First-principles data

The band of the bend of OH bonded to Si (the highest in wavenumber of 3 such; one mode per cell) at the reacting site before the step O-H* + Hf(NEtMe)4 → O-Hf(NEtMe)3* + HNEtMe on amorphous SiO2 with 4.1 OH per nm² (1.5 nm² cell) was studied in r²SCAN+rVV10 (remark: such values missed their lab check in r2SCAN+rVV10; one small patch, and a learned potential made the glass), where its band position (harmonic approximation) equals 1142 cm⁻¹ and its harmonic band position after H → D exchange equals 856 cm⁻¹.